DFT results

formula & case & functional & remark & surface energy γ [J/m²] \\
\hline
the (10-10) surface of wurtzite (P63mc) ZnO & with water at a chemical potential of -1.5 eV from a free molecule's energy at 0 K, lowest termination found & r²SCAN+rVV10 & this method missed its lab check & 1.29 \\